Calculated properties

compound, case, method, remark, electron work function [eV]
NbWS2Se2, sheet, DFT (LDA), doubtful, 6.03